{"formula": "tetragonal Al5Ni2Zr", "sg": "No. 139", "case": "(100) facet, slab thickness = 4.0 Å", "xc": "r2SCAN", "density of states within about 0.2 eV of the Fermi level [states/eV per atom]": 0.793}
{"formula": "1T-ZrTe2", "sg": "P-3m1", "case": "Re substituting for Zr, 1 in 9", "xc": "HSE06", "density of states within about 0.4 eV of the Fermi level [states/eV per atom]": 0.182, "spin polarisation near the Fermi level [%]": -21.35, "largest spin moment on one atom [μB]": 2.315}
{"formula": "hexagonal ZnSrOTe", "sg": "No. 186", "case": "neutral Sr vacancy defect (VSr), 32-atom supercell", "xc": "PBEsol", "remark": "doubtful", "net spin moment of the cell [μB]": 0.207, "largest spin moment on one atom [μB]": 0.027}
{"formula": "BaRuAs", "sg": "P4/nmm", "xc": "HISS", "density of states within about 0.4 eV of the Fermi level [states/eV per atom]": 0.452}
{"formula": "tetragonal NbTi", "sg": "No. 129", "case": "(110) facet, slab thickness = 6.9 Å", "xc": "PET-OMat-S (machine-learned potential)", "surface energy [J/m2]": 1.7}
{"formula": "Sc3SiSe", "case": "(100) thin film, with a thickness of about 15 Å, orientation given in the ordered crystal's own axes", "xc": "HISS", "remark": "doubtful: this k-mesh is coarse for a metal", "work function [eV]": 2.9}
{"formula": "monoclinic Cu7Ni3", "sg": "No. 12", "xc": "MACE-MPA-0 (machine-learned potential)", "formation energy [eV/atom]": 0.0}
{"formula": "orthorhombic InSc2F7", "sg": "No. 65", "case": "neutral interstitial F (F_i), 30-atom supercell", "xc": "HLE17", "net spin moment of the cell [μB]": 1, "largest spin moment on one atom [μB]": 0.483}
{"formula": "Ca2Rh6B", "sg": "Fm-3m", "case": "(111) surface, 18.7 Å film", "xc": "HSE06", "work function [eV]": 3.9}
{"formula": "CdCaCs2I6", "case": "(10-10) thin film, ≈7 Å thick, I → Cl substitution at the outermost I sites", "xc": "WC", "ionization energy [eV]": 5.4}
{"formula": "orthorhombic CuAsSe2", "sg": "No. 33", "xc": "PET-OMAD-S (machine-learned potential)", "remark": "doubtful: it relaxed to a cell whose proportions differ from the given one's by over 8%; without LO-TO splitting", "highest zone-center phonon frequency [cm-1]": 234}
{"formula": "L12 Pt3Co", "case": "(111) facet, slab thickness = 8.8 Å", "xc": "r2SCAN", "work function [eV]": 5.3}
{"formula": "trigonal Al4GaIn3P8", "sg": "No. 156", "case": "neutral P vacancy defect (VP) (site 3 of 8), 48-atom supercell", "xc": "PBEsol", "remark": "doubtful: the moment doesn't fit the electron count, so bands are partly filled on this k-mesh", "calculated widest gap near the Fermi level [eV]": 0.286, "calculated gap between filled and empty levels [eV]": 0.000}
{"formula": "tetragonal Zn2TiMg", "sg": "No. 123", "case": "substitutional Hg impurity at the Zn site (HgZn), 1 of 16 replaced", "xc": "GAM", "remark": "doubtful: it includes the strain energy of another functional's geometry", "substitution energy [eV]": 0.8}
{"formula": "monoclinic Au6Zr2Sc", "sg": "No. 12", "case": "(010) facet, slab thickness = 15.3 Å", "xc": "HSE06", "calculated band gap [eV]": 0.0}
{"formula": "tetragonal GaIn2P2As", "sg": "No. 119", "case": "(100) facet, slab thickness = 6.1 Å", "xc": "HSE06", "calculated smallest direct gap [eV]": 1.392}
{"formula": "monoclinic IrZr10Sb5", "sg": "No. 5", "case": "neutral Sb vacancy defect (VSb) (next to 2 Ir and 8 Zr), 32-atom supercell", "xc": "r2SCAN", "mean outward shift of the defect site's first shell of neighbours [Å]": -0.122, "largest shift of a host atom [Å]": 0.166}
{"formula": "hexagonal Pt3Cr", "sg": "No. 194", "xc": "PBEsol", "net magnetic moment [μB/atom]": 0.6, "expt.": "Pt3Cr (Cu3Au type, Pm-3m): saturation moment per atom = 0.545 μB (0 K, ordered state)"}
{"formula": "monoclinic Al6NiCuNb4", "sg": "No. 10", "xc": "r2SCAN", "density of states within about 0.4 eV of the Fermi level [states/eV per atom]": 0.451, "energy of mixing from Nb2CuAl3 and Nb2NiAl3 in the R-3m structure [meV/atom]": 0.485}
{"formula": "monoclinic NbRb3SeSTe2", "sg": "No. 8", "xc": "optB88-vdW", "formation energy [eV/atom]": -1.1}
{"formula": "monoclinic Ru7MnSi4", "sg": "No. 8", "case": "near configuration", "xc": "MS-PBEl", "remark": "doubtful: it includes the strain energy of another functional's geometry", "interaction energy of the pair (negative for attraction) [eV]": -0.085}
{"formula": "triclinic Zn5Hg2Se2Te5", "sg": "No. 1", "case": "neutral Hg vacancy defect (VHg) (next to 1 Se and 3 Te), 28-atom supercell", "xc": "HSE06", "remark": "doubtful: the run may have ended in a false, metastable or unconverged electronic or spin state", "calculated widest gap near the Fermi level [eV]": 1.170, "calculated gap between filled and empty levels [eV]": 0.000}
{"formula": "tetragonal Pt2Zr2Sr", "sg": "No. 139", "case": "neutral interstitial Zr (Zr_i), vs. pure elements, 25 atoms/cell", "xc": "PBEsol", "formation energy [eV]": 2.4}
{"formula": "monoclinic W2BaO6", "sg": "No. 12", "xc": "r2SCAN", "lattice constant a [Å]": 5.107, "lattice constant b [Å]": 8.901, "lattice constant c [Å]": 6.049, "density [g/cm³]": 7.287, "mean distance to the nearest neighbour [Å]": 1.996, "β of the conventional cell [°]": 95.05}